DFT results

## zircon-type HfSiO4, Sb_Hf, charge -2, spin 1/2, about D2d symmetry, nucleus: Si with 4 O at 1.61 to 1.63 Å, 3.66 Å from the atom with the most spin, mean of 4 alike
PBEsol on HSE06 geometries results
remark: this charge is never the stable one; the isotropic part lacks core polarization
isotropic hyperfine interaction with the ²⁹Si nucleus: 0.98 MHz
anisotropic HF interaction constant b for ²⁹Si (defined by A∥ = a + 2b): -0.23 MHz

## diamond-cubic Ge, Sn_Ge-S_Ge associate, most stable geometry for each charge state
DD-r2SCAN results
Ω_rel for q = +1 with E_F at the valence-band maximum: 15.8 Å^3
relaxation volume of the defect with charge +1, electron chemical potential at the CBM: 23.5 Å^3
biaxial strain coefficient of the formation energy ((001) plane, tensile strain positive) in charge state +1, Fermi energy at the valence-band maximum: -95 meV/%
minimum ∂E_form/∂ε over orientations, uniaxial tension along [110] with lateral relaxation, charge state +1, Fermi level at E_v: -61 meV/%
max. dE_f/dε over orientations (uniaxial stress ∥ [110], tensile ε > 0, q = +1, E_F = E_VBM): -32 meV/%

## reaction Hf(HN(CH3)2)(N(CH3)2)(NH2)* → Hf(N(CH3)2)(NH2)* + HN(CH3)2* on Hf/N-terminated HfN(100)
optB88-vdW//rev-vdW-DF2 results
remark: the same calculation in rev-vdW-DF2 missed its lab check; the barrier may be too low, as DFT didn't follow the whole path
forward barrier E_a,fwd, referenced to the adsorbed reactant: 0.61 eV

## interstitial C near the interface of nitrided SiO2 on 4H-SiC(11-20), 7.3 Å into the 4H-SiC from interface 2, bonded to 1 C + 2 Si at charge +2, bonded to 1 C + 3 Si at charge -2
HSE06 results
remark: one site in one model; this method missed its lab check; includes rebonding
optical charge-transition level from charge +2 to +1, relative to the 4H-SiC VBM: 1.47 eV
Franck-Condon shift in the final state of the +2 → +1 charge transition: 0.59 eV
optical charge-transition level from charge +1 to +2, relative to the 4H-SiC VBM: 0.19 eV
Franck-Condon shift in the final state of the +1 → +2 charge transition: 0.68 eV
mass-weighted distortion ΔQ (+2/+1): 15.4 amu^½ Å

## gas-phase dissociation TaCl4(Me-amd) → TaCl3(Me-amd) + Cl, Me-amd: N,N'-dimethylacetamidinato
ωB97M-V//ωB97X-D3(BJ) results
remark: not checked against measurements
dissociation energy at 0 K: 3.79 eV

## B4 ZnO, S_O-Cu_Zn associate, charge +2, spin 1/2, about C1 symmetry, nucleus: O with 4 Zn at 1.97 to 2.00 Å, 2.87 Å from the atom with the most spin
PBEsol on HSE06 geometries results
¹⁷O Fermi contact term: -3.85 MHz
¹⁷O dipolar hyperfine coupling T (A∥ = a_iso + 2T): -1.24 MHz
oxygen-17 quadrupole coupling constant (QCC): -0.70 MHz
Voronoi spin population of the atom: 0.007 electrons

## (2×1)-reconstructed Si(100) surface with each dimer capped by one NH2 and one H and all NH2 on the same side of the row, band of the Si-N stretch of NH bonded to Mo and Si (mixed with the Mo-N stretch of NH bonded to Mo and Si; the higher in wavenumber of 2 such; one mode per cell) at the reacting site after the step N-H* + MoO2Cl2 → N-MoO2Cl* + HCl, A_cell = 1.2 nm²
r2SCAN+rVV10 results
remark: the product may have lower forms
mean bond distance of the stretching bonds: 1.772 Å
interatomic force constant along the bond axis, from the Cartesian Hessian: 14.6 eV/Å²
contrib. of named motion to band: 38 %

## tetragonal (P42/nmc) Hf0.5Zr0.5O2 with Ga on 9.38% of the cation sites and P on 9.38% of the cation sites, stress-free, one quasi-random Hf13Zr13Ga3P3O64 cell
r2SCAN results
remark: the same calculation in r2SCAN+rVV10 missed its lab check; the tetragonal cell is distorted, and is tetragonal only on average
mean static k value at fixed strain: 28.6
ε_min^S (static, smallest principal value): 23.2
ε_2^S (static, ε_1^S ≤ ε_2^S ≤ ε_3^S, principal values): 25.8
largest principal static dielectric constant at fixed strain: 36.9

## 4H-SiC (P63mc, No. 186), Mg_Si-B_Si associate, 4H polytype, charge 0, spin 3/2, on the quasi-cubic site of Si and the quasi-cubic site of Si, about C1 symmetry, nucleus: Si with 4 C at 1.88 to 1.90 Å, 1.88 Å from the atom with the most spin
r2SCAN on HSE06 geometries results
remark: the ground state is unsure
Voronoi spin population of the atom: 0.004 electrons

## MoP (P-6m2), Zr on Mo's site, rich limits set by the pure elements or spontaneous vacancies, ignoring other compounds
RPBE on r2SCAN geometries results
remark: not checked against measurements
heat of solution of bulk zirconium at the Mo-rich limit: -0.68 eV
heat of solution of bulk zirconium at the P-rich limit: -1.94 eV

## m-ZrO2, Ta_Zr, charge 0, spin 1/2, about C1 symmetry, nucleus: Zr with 7 O at 2.06 to 2.27 Å, 3.47 Å from the atom with the most spin
HSE06 results
remark: hardly checked against measurements for such a metal; the isotropic part is numerically unsure by about 3 MHz; the isotropic part lacks core polarization
⁹¹Zr principal hyperfine coupling constant of smallest magnitude: -3.46 MHz
⁹¹Zr principal hyperfine coupling constant of intermediate magnitude: -3.53 MHz
largest-magnitude principal value of the ⁹¹Zr hyperfine tensor: -4.79 MHz

## B adatom on Ru(0001) precovered with 23.6 B atoms per nm², lateral cell area: 1.02 nm²
optB88-vdW//rev-vdW-DF2 results
remark: the same calculation in rev-vdW-DF2 missed its lab check on clean surfaces; the surface itself rearranges; the layer has a lower arrangement that the search missed; the search may have missed a lower arrangement of the layer
E_form using BH3 gas and H2 gas as references: -0.68 eV
ΔE_ads relative to the clean surface (positive = weaker adsorption): 0.37 eV